We ran a mean-field microkinetic model on rev-vdW-DF2 (worse than guessing on published processes) on thermal ALD of CuAl2 on Al-terminated θ-CuAl2(001) from Cu(hfac)2, then Al(CH3)3 (doses: 10 Pa for 2 s then 100 Pa for 10 s, with 5 s purges, hfac: hexafluoroacetylacetonate) (remark: this model missed its lab check; the precursor already loosens a ligand as it lands; the model has no sink for the precursor's carbon, so any that stays limits growth; saturation is unsure, as dense layers rebuild the surface; the cycles deposit an excess of the co-reactant's metal, with solid C favoured; the co-reactant alone keeps depositing its own metal) and found that its net Al growth per cycle at 400 °C is 3.6 atoms/nm² and its net Cu growth per cycle at 400 °C is 0.00 atoms/nm².
We ran HSE06 on r²SCAN geometries on an In atom (bonded to 5 O; 3.63 Å from the defect) at an O vacancy holding one H (charge -1; as H on metal; the missing O was bonded to 3 In; nearest metals In at 2.0 Å, In at 2.6 Å, In at 2.9 Å, Zn at 3.1 Å and In at 3.6 Å) in low-density amorphous structure of InGaZnO4 at 4.75 grams per cubic centimetre (remark: such values missed their lab check, which had only other elements; a learned potential made the glass; metals trap two of the electrons, and in HSE06 such forms are almost never as stable as charge +1) and found that its ¹¹⁵In quadrupole coupling C_Q (eQV_zz/h) is 361 MHz.
We ran DFT-HSE06 on wurtzite-structure ZnO containing 25 at.% sodium and 25 at.% gallium relative to total cations (unstressed single-domain crystal, disorder represented by a single Zn24Na12Ga12O48 quasirandom cell) (remark: not checked against measurements) and found that its stiffness matrix element C11 is 150 GPa, its stiffness matrix element C12 is 79 GPa, its stiffness matrix element C13 is 73 GPa, its stiffness matrix element C33 is 151 GPa and its stiffness matrix element C44 is 37 GPa.
We ran r²SCAN+rVV10 on an N atom (in C4H12N2Sn, which has no bond to the surface; bonded to 2 C and Sn; one of 2 alike) of reacted Sn(NMe2)4 (split into C7H21N3Sn (with CH3 from the slab, with no bond to the surface) and C2H6N (on Si)) on (101)-oriented α-cristobalite SiO2 with 4.9 × 10¹⁴ surface Si-CH3 groups/cm² (adsorbate coverage of 0.61 per nm²) (remark: other products may be lower) and found that its shortest N-C bond distance is 1.44 Å, its distance from N to its farthest bonded C neighbor is 1.45 Å, its bond distance R(N–Sn) is 2.09 Å and its perpendicular height above the outermost heavy atom of the adsorbate-free substrate is 3.3 Å.
When Ta_{Hf} in polar orthorhombic hafnium dioxide (Pca21) (N↑ − N↓ equivalent to 1 μB at q = -2 and 0 μB at q = -3, higher-lying local minimum at q = -3) is calculated with HISS (remark: one charge is never the lowest (negative U); a lower electronic state was found; such values missed their lab check), the structural relaxation energy of the q = -2 state from the atomic positions of the q = -3 state is 1.37 eV, the HR factor, q = -2, starting at the q = -3 geometry is 51, the ħΩ (charge -2, -2/-3 configuration coordinate) is 23 meV, the structural relaxation energy of the q = -3 state from the atomic positions of the q = -2 state is 1.23 eV, the HR factor, q = -3, starting at the q = -2 geometry is 58 and the ħΩ (charge -3, -2/-3 configuration coordinate) is 17 meV.
When zirconium trialuminide (Pm-3m) (no deviation from stoichiometry) is calculated with r²SCAN + transition-state theory with r²SCAN vibrations (remark: this method missed its lab check on diffusion in compounds; a lower path may exist), the local Arrhenius slope −k_B ∂ln D/∂(1/T) at 300 °C for net-transport, non-tracer D of whole formula units is 2.76 eV, the log10 of the mass-transport (not tracer) diffusion coefficient of whole formula units in cm²/s at 100 °C is -37.7, the log10 of the mass-transport (not tracer) diffusion coefficient of whole formula units in cm²/s at 300 °C is -24.7, the log10 of the mass-transport (not tracer) diffusion coefficient of whole formula units in cm²/s at 400 °C is -21.1, the frequency factor D_0 for net diffusion of complete formula units, not tracer diffusion is 0.4 cm²/s and the V_a of D_f.u. (net-transport diffusivity of whole formula units, not tracer) is 1.31 atomic volumes.
When the reaction SiCl4(g) → SiCl3* + Cl* (dissociative adsorption) at two top atoms that surface each other across a trough (bare Si and bare Si) on H-terminated Si(110) except at the reaction site (1.25 nm² simulation cell) is calculated with RPBE//r²SCAN+rVV10 (remark: r2SCAN+rVV10 missed its lab check on barriers), the forward reaction barrier from the adsorbed state is 0.74 eV, the apparent barrier referenced to separated reactants is 0.94 eV, the reverse activation energy is 2.19 eV and the E_a,overall (largest energy increase from any state to a later one) is 0.94 eV.
When the reaction [C5H5N]* + Ru(PhEt)(Et-chd) → [C5H5N]Ru(PhEt)* + Et-chd (Ru(PhEt)(Et-chd) = (1-ethyl-1,4-cyclohexadiene)(ethylbenzene)ruthenium) at a full inhibitor layer of pyridine (bound by pyridine → pyridine*; 2.5 per nm²), less one molecule per cell, on bare Ru(0001) (1.57 nm² cell) is calculated with optB88-vdW//r²SCAN+rVV10 (remark: not checked against measurements), the reaction energy from the separated reactants to the separated products is -1.39 eV.
When a surface Ru atom (bonded to 6 Al and 4 Ru, and to O and C of the adsorbate; 0.1 Å above the adsorbate-free surface's top heavy atom; one of 2 alike) beside intact adsorbed CoCp(CO)2 on pristine RuAl(110) (adsorbate coverage of 1.00 per nm²) is calculated with PBEsol ΔSCF on r²SCAN+rVV10 geometries (remark: its lab check passed, but had no case like this; its calibration, in a metal, may not carry over), the binding energy E_b of the ruthenium 3d5/2 level with respect to the Fermi energy after calibration to one experimental line is 278.89 eV.
When cleavage along a (111) plane doped with Si at Cu sites in copper (Fm-3m) (silicon sheet concentration 4.52/nm², equivalent to 1 in every 4 primitive planar cells, neutral supercell, split at an interlayer distance of 2.06 Å) is calculated with RPBE on rescaled r²SCAN geometries (remark: not checked against measurements), the change in unrelaxed cleavage energy per Si atom with respect to the pristine crystal is -0.31 eV, the rigid-block cohesive strength estimated at the separation of maximum traction in r2SCAN is 16.7 GPa and the relative change in cohesive strength vs. the pure crystal (estimated at the r2SCAN peak-stress separation) is -3.9 %.
When an O vacancy (charge +1; the missing O was bonded to 2 In, 1 Ga and 1 Zn; nearest metals Ga at 2.1 Å, In at 2.2 Å, In at 2.5 Å, Zn at 2.5 Å and In at 3.5 Å) in amorphous oxide with a metal composition of In:Ga:Zn = 5:1:3 is calculated with HSE06 on r²SCAN geometries (remark: not checked against measurements; a learned potential made the glass; the structure isn't a minimum in HSE06; it may ionize in a larger cell; this form is never the stable one in HSE06), the standard deviation σ of the entire In, Ga and H hyperfine pattern in ESR is 96.9 mT, the second-moment width √M_2 of the full In, Ga and H ESR hyperfine envelope omitting the nucleus with the largest share of M_2 is 54.5 mT and the unpaired-spin participation ratio relative to the cell size (about 170 atoms) is 0.089.
We ran PBEsol ΔSCF on r²SCAN+rVV10 geometries on a surface O atom (bonded to H and 2 Al, and to Zn of the adsorbate; donating 2 H bonds to O; level with the adsorbate-free surface's top heavy atom; one of 2 alike) beside intact adsorbed ZnCl2 on surface-hydroxylated (0001) α-Al2O3 (areal density of bridging OH = 15.3 nm⁻²) (adsorbate coverage of 0.73 per nm²) (remark: its lab check passed, but had no case like this) and found that its O 1s core-electron binding energy (CEBE) from the adsorbate-free substrate's vacuum level on a scale anchored to one measured line is 535.98 eV and its O 1s core-level shift with respect to the substrate line is 1.64 eV.